Calculated properties

monoclinic Mg₇Pd₂Ga₂ (#12)
functional: DFT-r2SCAN
K0: 49 GPa

Ag2MgSiSe4 (I-42m)
functional: DFT-r2SCAN
K0: 54 GPa

BaAg3Zn2 (P6/mmm)
functional: r2SCAN+rVV10
K0: 67 GPa

ZnIn2GeN4 (Pmn21)
functional: DFT-r2SCAN
K0: 154 GPa

tetragonal CdZnSe₂ (#122)
functional: r2SCAN+rVV10
K0: 61 GPa

tetragonal YPd₅Al₂ (#139)
functional: DFT-r2SCAN
K0: 148 GPa

orthorhombic Y₆Ni₂Cu (#71)
functional: DFT-PBEsol
K0: 62 GPa

tetragonal Cu₃InTe₄ (#115)
functional: DFT-r2SCAN
K0: 55 GPa

orthorhombic YVB₄ (#55)
functional: DFT-r2SCAN
K0: 214 GPa

orthorhombic CaLu₂ZrN₄ (#42)
functional: DFT-r2SCAN
K0: 157 GPa

B2 HfRu (Pm-3m)
functional: r2SCAN+rVV10
K0: 214 GPa

cubic Pt₆CuSn (#225)
functional: DFT-r2SCAN
K0: 232 GPa

Ti5Al2C2N (R-3m)
functional: DFT-r2SCAN
K0: 166 GPa

hexagonal TaN (#194)
functional: DFT-r2SCAN
K0: 348 GPa
measured: TaN (phase not stated): bulk modulus = 288 GPa

tetragonal Hf₄Co₄Ge₇ (#139)
functional: DFT-r2SCAN
K0: 174 GPa

rhombohedral Ir₃Se₈ (#148)
functional: DFT-r2SCAN
K0: 96 GPa

monoclinic Sr₃WO₆ (#14)
functional: DFT-r2SCAN
K0: 117 GPa

AgPS (Pnma)
functional: DFT-r2SCAN
K0: 61 GPa

cubic Al₃₁BN₃₂ (#215)
functional: DFT-r2SCAN
K0: 213 GPa

hexagonal YMgPd (#189)
functional: DFT-r2SCAN
K0: 76 GPa

triclinic Na₂₄Er₇SbBr₄₈ (#2)
functional: r2SCAN+rVV10
K0: 22 GPa

monoclinic Hf₄Co₂Cd₅ (#10)
functional: DFT-r2SCAN
K0: 96 GPa

triclinic KGdMo₂O₈
functional: DFT-r2SCAN
K0: 52 GPa

hexagonal YHf₂B₆ (#191)
functional: DFT-r2SCAN
K0: 223 GPa

tetragonal Pd₅SnSi (#123)
functional: DFT-r2SCAN
K0: 172 GPa

tetragonal Na₂HgSnS₄ (#82)
functional: r2SCAN+rVV10
K0: 27 GPa

monoclinic Dy₂Sc₃S₆ (#12)
functional: DFT-r2SCAN
K0: 85 GPa

monoclinic AgCrF₄ (#14)
functional: r2SCAN+U
K0: 61 GPa

tetragonal Mn₂CoGe₅ (#118)
functional: DFT-r2SCAN
K0: 91 GPa

CaO2 (C2/c)
functional: DFT-r2SCAN
K0: 103 GPa

tetragonal Sn₂GeO₆ (#136)
functional: DFT-r2SCAN
K0: 220 GPa

rhombohedral Ba₂MnRuO₆ (#166)
functional: DFT-r2SCAN
K0: 118 GPa